Calculated properties

PBEsol gives monoclinic ordered Sc0.5In0.5N in #12 a volume of 11.9 Å³/atom.